Computed values

## Si2H6 on Si-terminated C54 TiSi2(111) with preadsorbed CH3CH(CH3)O (4.4 nm⁻²), 1.36 nm² cell
RPBE//rev-vdW-DF2 results
remark: the same calculation in rev-vdW-DF2 missed its lab check on clean surfaces; the surface itself rearranges; the layer rearranges into a lower form than its reference; an adsorbed state may be short-lived; the search may have missed a lower arrangement of the layer; it binds differently on the clean surface
E_ads − E_ads(clean surface), positive if weaker: -0.07 eV

## gas-phase reaction Ti(NMe2)3(OtBu) → Ti(NMe2)3 + OtBu
r²SCAN-D4//PBE0-D3(BJ) results
remark: not checked against measurements
bond dissociation enthalpy (BDE) at 298 K: 445.1 kJ mol⁻¹

## Si(110) with adsorbed H covering the rest of the surface, band of the symmetric stretch of H bonded to two Si (one mode per cell) at the reacting site after the step Si2H5* → SiH* + SiH4(g) (at two bonded surface atoms (Si-Si2H5 and Si-H)), 1.3 nm² cell
r²SCAN+rVV10 results
remark: not checked against measurements; this method's intensities are noisy on Si and Ge, and weak ones by twofold or more; the product may have lower forms
out-of-plane IR intensity per cell: 1.4 km/mol

## aqueous-phase reaction between H2O2 and SiH3(GeH3) forming H2O and GeH2(OH)(SiH3), undissociated molecules at 1 mol/L in pure water, no explicit solvent
r²SCAN-D4/SMD//B3LYP-D4 results
remark: checked against only a few measurements
ΔG of reaction (25 °C): -346.3 kJ mol⁻¹